Formula, Symmetry, Case, Theory, Remark, Result
Ru, "P63/mmc, No. 194", "periodically ordered alloy containing 1 Si_Ru per 16 Ru lattice sites, P-6m2 Ru15Si cell, zero net charge, [0001] tensile loading, transverse and shear stresses relaxed", r²SCAN, "run without spin, though a magnetic state lies lower at the highest stress", E_strain at tensile strain ε = 1% 2.1 meV atom⁻¹; E_strain at tensile strain ε = 2.5% 12.8 meV atom⁻¹; E_strain at tensile strain ε = 5% 48.5 meV atom⁻¹; E_strain at tensile strain ε = 7.5% 102.3 meV atom⁻¹; E_strain at tensile strain ε = 8.8% 134.8 meV atom⁻¹; E_strain at tensile strain ε = 10% 170.0 meV atom⁻¹
NbN, "Fm-3m, No. 225", "sheared along [001] on (110), cell otherwise free to relax", r²SCAN, "in r2SCAN the structure is unstable, or nearly so, even before it's strained", deformation energy (15.8% strain in shear) 60.8 meV atom⁻¹; deformation energy (17.5% strain in shear) 72.6 meV atom⁻¹; deformation energy (21% strain in shear) 98.7 meV atom⁻¹; deformation energy (24.5% strain in shear) 131.3 meV atom⁻¹; deformation energy (28% strain in shear) 172.7 meV atom⁻¹; deformation energy (31.5% strain in shear) 226.1 meV atom⁻¹
ZnS, "F-43m, No. 216", [110] tensile deformation with full transverse and shear relaxation, r²SCAN, -, E_strain at tensile strain ε = 30% 281.2 meV atom⁻¹; E_strain at tensile strain ε = 32.5% 308.7 meV atom⁻¹
Cu, "Fm-3m, No. 225", [211] tensile deformation with full transverse and shear relaxation, r²SCAN, past the first instability in r2SCAN, E_strain at tensile strain ε = 10% 46.6 meV atom⁻¹; E_strain at tensile strain ε = 12.5% 67.9 meV atom⁻¹; E_strain at tensile strain ε = 15% 90.9 meV atom⁻¹; E_strain at tensile strain ε = 17.5% 114.7 meV atom⁻¹; E_strain at tensile strain ε = 20% 138.5 meV atom⁻¹; E_strain at tensile strain ε = 22.5% 161.9 meV atom⁻¹